1. N_O-H complex near the a-HfO2/a-In2O3 interface, 2.3 Å into the amorphous In2O3 from interface 1: r2SCAN meta-GGA (remark: one site in one model; a metastable level in HSE06; the glass itself may hold the carrier; the passivant doesn't stay bonded at the defect; includes a wider rearrangement of the stack; its depth differs with its charge; the same calculation in HSE06 missed its lab check) trap energy ET − EV for the +2/+1 transition, with respect to the a-In2O3 valence band 0.92 eV